Simulation summary

PBEsol ΔSCF on r²SCAN+rVV10 geometries gives an N atom (bonded to Ru of the surface) of reacted NF3 (split into N (on Ru) and 3 × F (on Ru)) on clean Ru(0001) (at a coverage of 0.99/nm²) (remark: its lab check passed, but had no case like this; other products may be lower) a N 1s core-electron binding energy (CEBE) from EF on a scale anchored to one measured line of 397.07 eV.
PBEsol ΔSCF on r²SCAN+rVV10 geometries gives an N atom (bonded to 2 C and Si, and to Al of the surface) of intact adsorbed SiH3(NMe2) on bare NiAl(110) (coverage 1.08 per nm²) (remark: its lab check passed, but had no case like this) a N 1s core-electron binding energy (CEBE) from EF on a scale anchored to one measured line of 399.42 eV.